## Mo1 P1 [P-6m2], Ge solute, element-rich limits at μi = μi(pure element) or where a vacancy formation energy reaches zero, other compounds neglected
RPBE on r2SCAN geometries results
remark: the same calculation in r2SCAN missed its lab check
activation energy for P-vacancy-mediated diffusion at equilibrium under Mo-rich conditions, referenced to the most stable site: 3.33 eV
equilibrium Ea for P-vacancy-assisted diffusion from the ground-state site, P-rich: 4.58 eV